First-principles data

transition-state theory on PBE0-D3(BJ) run on gas-phase reaction Pb(OMe)4 → PbH(OMe)3 + HCHO (remark: not checked against measurements) finished: common logarithm of the unimolecular rate coefficient in the high-pressure limit (s⁻¹), 200 °C = -6.7, common logarithm of the unimolecular rate coefficient in the high-pressure limit (s⁻¹), 300 °C = -3.2, common logarithm of the unimolecular rate coefficient in the high-pressure limit (s⁻¹), 400 °C = -0.7
transition-state theory on ωB97M-V//PBE0-D3(BJ) run on gas-phase reaction Bi(NEt2)3 → Bi(NHEt)(NEt2)2 + C2H4 (remark: not checked against measurements) finished: common logarithm of the unimolecular rate coefficient in the high-pressure limit (s⁻¹), 200 °C = -15.3, common logarithm of the unimolecular rate coefficient in the high-pressure limit (s⁻¹), 300 °C = -10.3, common logarithm of the unimolecular rate coefficient in the high-pressure limit (s⁻¹), 400 °C = -6.7
transition-state theory on r²SCAN-D4//PBE0-D3(BJ) run on gas-phase reaction ZnCl(OMe) → ZnHCl + HCHO (remark: not checked against measurements) finished: common logarithm of the unimolecular rate coefficient in the high-pressure limit (s⁻¹), 200 °C = -3.3, common logarithm of the unimolecular rate coefficient in the high-pressure limit (s⁻¹), 300 °C = -0.4, common logarithm of the unimolecular rate coefficient in the high-pressure limit (s⁻¹), 400 °C = 1.6
transition-state theory on r²SCAN-D4//PBE0-D3(BJ) run on the gas-phase reaction Mg(NEtMe)2 → MgH(NEtMe) + MeN=CHMe (remark: not checked against measurements; the saddle lies below the separated products) finished: common logarithm of the unimolecular rate coefficient in the high-pressure limit (s⁻¹), 200 °C = 1.5, common logarithm of the unimolecular rate coefficient in the high-pressure limit (s⁻¹), 300 °C = 3.7, common logarithm of the unimolecular rate coefficient in the high-pressure limit (s⁻¹), 400 °C = 5.2
transition-state theory on PBE0-D3(BJ) run on gas-phase reaction AsH2(OtBu) → AsH2(OH) + Me2C=CH2 (remark: not checked against measurements) finished: common logarithm of the unimolecular rate coefficient in the high-pressure limit (s⁻¹), 200 °C = -10.5, common logarithm of the unimolecular rate coefficient in the high-pressure limit (s⁻¹), 300 °C = -6.2, common logarithm of the unimolecular rate coefficient in the high-pressure limit (s⁻¹), 400 °C = -3.1
transition-state theory on ωB97M(2)//PBE0-D3(BJ) run on gas-phase reaction TiCp2Et2 → TiCp2HEt + C2H4 (remark: not checked against measurements) finished: common logarithm of the unimolecular rate coefficient in the high-pressure limit (s⁻¹), 200 °C = -1.4, common logarithm of the unimolecular rate coefficient in the high-pressure limit (s⁻¹), 300 °C = 1.1, common logarithm of the unimolecular rate coefficient in the high-pressure limit (s⁻¹), 400 °C = 2.9
transition-state theory on CCSD(T)//PBE0-D3(BJ) run on gas-phase reaction Sr(OEt)2 → Sr(OH)(OEt) + C2H4 (remark: not checked against measurements) finished: common logarithm of the unimolecular rate coefficient in the high-pressure limit (s⁻¹), 200 °C = -15.1, common logarithm of the unimolecular rate coefficient in the high-pressure limit (s⁻¹), 300 °C = -10.2, common logarithm of the unimolecular rate coefficient in the high-pressure limit (s⁻¹), 400 °C = -6.7
transition-state theory on ωB97M(2)//PBE0-D3(BJ) run on gas-phase reaction Bi(NEtMe)3 → BiH(NEtMe)2 + MeN=CHMe (remark: not checked against measurements) finished: common logarithm of the unimolecular rate coefficient in the high-pressure limit (s⁻¹), 200 °C = -8.3, common logarithm of the unimolecular rate coefficient in the high-pressure limit (s⁻¹), 300 °C = -4.5, common logarithm of the unimolecular rate coefficient in the high-pressure limit (s⁻¹), 400 °C = -1.8
transition-state theory on PBE0-D3(BJ) run on the gas-phase reaction TaCl4(NEt2) → TaHCl4 + EtN=CHMe (remark: not checked against measurements; the saddle lies below the separated products) finished: common logarithm of the unimolecular rate coefficient in the high-pressure limit (s⁻¹), 200 °C = -7.1, common logarithm of the unimolecular rate coefficient in the high-pressure limit (s⁻¹), 300 °C = -3.6, common logarithm of the unimolecular rate coefficient in the high-pressure limit (s⁻¹), 400 °C = -1.0
transition-state theory on PBE0-D3(BJ) run on the gas-phase reaction GaH2(OEt) → GaH2(OH) + C2H4 (remark: not checked against measurements) finished: common logarithm of the unimolecular rate coefficient in the high-pressure limit (s⁻¹), 200 °C = -15.3, common logarithm of the unimolecular rate coefficient in the high-pressure limit (s⁻¹), 300 °C = -10.3, common logarithm of the unimolecular rate coefficient in the high-pressure limit (s⁻¹), 400 °C = -6.7
transition-state theory on PBE0-D3(BJ) run on gas-phase reaction Si(OiPr)4 → Si(OH)(OiPr)3 + propene (remark: not checked against measurements) finished: common logarithm of the unimolecular rate coefficient in the high-pressure limit (s⁻¹), 200 °C = -12.9, common logarithm of the unimolecular rate coefficient in the high-pressure limit (s⁻¹), 300 °C = -8.1, common logarithm of the unimolecular rate coefficient in the high-pressure limit (s⁻¹), 400 °C = -4.7
transition-state theory on ωB97M(2)//PBE0-D3(BJ) run on gas-phase reaction SnCl3(OiPr) → SnCl3(OH) + propene (remark: not checked against measurements) finished: common logarithm of the unimolecular rate coefficient in the high-pressure limit (s⁻¹), 200 °C = -11.6, common logarithm of the unimolecular rate coefficient in the high-pressure limit (s⁻¹), 300 °C = -7.1, common logarithm of the unimolecular rate coefficient in the high-pressure limit (s⁻¹), 400 °C = -3.9
transition-state theory on PBE0-D3(BJ) run on gas-phase reaction Cu(NEtMe) → CuH + MeN=CHMe (remark: not checked against measurements) finished: common logarithm of the unimolecular rate coefficient in the high-pressure limit (s⁻¹), 200 °C = -2.1, common logarithm of the unimolecular rate coefficient in the high-pressure limit (s⁻¹), 300 °C = 0.6, common logarithm of the unimolecular rate coefficient in the high-pressure limit (s⁻¹), 400 °C = 2.5
transition-state theory on PBE0-D3(BJ) run on the gas-phase reaction SbH2(vinyl) → SbH + C2H4 (remark: not checked against measurements; the products need a change of spin) finished: common logarithm of the unimolecular rate coefficient in the high-pressure limit (s⁻¹), 200 °C = -1.5, common logarithm of the unimolecular rate coefficient in the high-pressure limit (s⁻¹), 300 °C = 1.1, common logarithm of the unimolecular rate coefficient in the high-pressure limit (s⁻¹), 400 °C = 2.9
transition-state theory on ωB97M(2)//ωB97M-V run on gas-phase reaction TiCl3(StBu) → TiCl3(SH) + Me2C=CH2 (remark: not checked against measurements; a lower saddle may have been missed) finished: common logarithm of the unimolecular rate coefficient in the high-pressure limit (s⁻¹), 200 °C = -2.5, common logarithm of the unimolecular rate coefficient in the high-pressure limit (s⁻¹), 300 °C = 0.4, common logarithm of the unimolecular rate coefficient in the high-pressure limit (s⁻¹), 400 °C = 2.4
transition-state theory on CCSD(T)//PBE0-D3(BJ) run on the gas-phase reaction AlH2(tBu) → AlH + isobutane (remark: not checked against measurements) finished: common logarithm of the unimolecular rate coefficient in the high-pressure limit (s⁻¹), 200 °C = -13.0, common logarithm of the unimolecular rate coefficient in the high-pressure limit (s⁻¹), 300 °C = -8.5, common logarithm of the unimolecular rate coefficient in the high-pressure limit (s⁻¹), 400 °C = -5.3